Task: estimate the one-shot HSE06 on r2SCAN+rVV10 orbitals and geometries result for a free-standing (111) film of 8 cation layers cut from polar orthorhombic (Pca21) Hf0.5Zr0.5O2 (polar axis c, Hf and Zr in alternate planes, in-plane lattice relaxed, with areas as cut, bare) (remark: this method missed its lab check; the k-mesh can miss a band edge).
Answer: ionisation energy from the bulk band edge (polarisation's positive face) 6.39 eV and E_vac − E_VBM(bulk) at the negative polar surface 9.68 eV